Simulation summary

4H-SiC, Co atom occupying a Si lattice site, lattice site of multiplicity 2 and Wyckoff letter b, bonded to 4 C, bond lengths averaging 1.89 Å by DD-RSH-CAM (remark: this method missed its lab check on levels) => emission FWHM at room temperature for hole capture in charge state -2 0.42 eV